LaCrO3 [R-3c], +1.5% uniaxial strain along [0001], other dimensions held; DFT-PBEsol; net spin moment: 0.00 μB per atom
V4AlC3 MAX phase [P63/mmc]; DFT-PBE; net spin moment: 0.00 μB per atom
CoPt2Cu [R3m]; AM05; net spin moment: 0.56 μB per atom
V$_{3}$SnS$_{8}$, sheet; DFT-PBEsol; net spin moment: 0.23 μB per atom
tetragonal SrCr$_{2}$As$_{2}$ [I4/mmm, tetragonal]; BLYP; net spin moment: 0.00 μB per atom
Co3Cd2C [P4332]; DFT-PBE; net spin moment: 0.35 μB per atom
FeCoB [Ima2], -0.75% biaxial strain in the (001) plane; DFT (LDA); net spin moment: 0.89 μB per atom
hexagonal MnRuAs [P$\bar{6}$2m, hexagonal], -3% biaxial strain in the (0001) plane, other dimensions held; DFT-PBE; net spin moment: 1.27 μB per atom [measured: unstrained MnRuAs (Fe2P type, P-62m): saturation moment per atom = 1.3 μB]
B2 NiMn [Pm$\bar{3}$m, cubic]; RPBE; net spin moment: 2.19 μB per atom
cubic Sr$_{2}$CrPbO$_{6}$ [Fm$\bar{3}$m, cubic]; DFT (LDA); net spin moment: 0.20 μB per atom
rhombohedral Cr$_{3}$MnSi$_{4}$ [R3, rhombohedral], -0.8% biaxial strain in the (0001) plane; DFT-PBE (remark: doubtful); net spin moment: 0.31 μB per atom
tetragonal HfCrC$_{2}$ [P4/mmm, tetragonal]; DFT-PBEsol (remark: not the ground state); net spin moment: 0.39 μB per atom
monoclinic MnAu [C2/m, monoclinic], -0.5% biaxial strain in the (100) plane; DFT-PBE; net spin moment: 0.00 μB per atom
Cs2FeGe2O6 [C2221]; DFT-r2SCAN; net spin moment: 0.36 μB per atom
orthorhombic Na$_{2}$ScNiF$_{7}$ [Imma, orthorhombic]; DFT-r2SCAN; net spin moment: 0.00 μB per atom
RhCo7 [Fmmm]; rev-vdW-DF2; net spin moment: 1.52 μB per atom